Simulation summary

[DFT-LDA] CaY5As4 (P-3m1), compare: mixture: volume in LDA = 26.37 Å³ per atom, formation energy in LDA = -1.256 eV per atom
[DFT-LDA] TlSe-type InGaTe2 (I4/mcm), compare: elements: volume in LDA = 27.48 Å³ per atom, formation energy in LDA = -0.254 eV per atom